First-principles data

[DFT (r2SCAN)] AgCuB2S4 (I-4): static dielectric constant = 9.3
[r²SCAN+D4] ThLi2Rb2O4 (C2/m): static dielectric constant = 10.5
[r²SCAN+D3(BJ)] Zn2Be2Se3S (Cm): static dielectric constant = 8.4
[r²SCAN+D4] CuZn2AlS4 (I-4): static dielectric constant = 8.2
[DFT (PBEsol)] ZnMgBa6S8 (R32): static dielectric constant = 13.1
[DFT (r2SCAN)] Cd2InPN4 (Pmn21), on the lattice of Mg2InPN4 (remark: doubtful): static dielectric constant = 9.5
[DFT (r2SCAN)] CdAs2PbO6 (R3), on the lattice of CdSb2PbO6: static dielectric constant = 9.4
[DFT (PBEsol)] SnMgCl6 (R-3): static dielectric constant = 9.3
[DFT (r2SCAN)] Sc2CsF7 (Cmmm): static dielectric constant = 9.1
[DFT (r2SCAN)] PtRb2O2 (Immm): static dielectric constant = 8.9
[DFT (r2SCAN)] Zn2BeHg2MgS6 (Cm): static dielectric constant = 10.9
[DFT (r2SCAN)] B3 magnesium telluride, +1% [001] uniaxial strain: static dielectric constant = 7.3; vs measured: unstrained MgTe (β, wurtzite, P63mc): static permittivity = 6.1